Calculated properties

With PBE+D3(BJ), we obtain for Ge3PbC4 (P3m1) a V/N of 16.1 A^3/atom.
With bond-order (force field), we obtain for zinc-blende CdSe (+3% [001] uniaxial strain) (remark: without LO-TO splitting) a highest phonon wavenumber at q = 0 (without LO–TO splitting) of 225 1/cm. Measurements on unstrained CdSe (zincblende, F-43m) find a zone-centre TO phonon of 169 cm⁻¹ (300 K).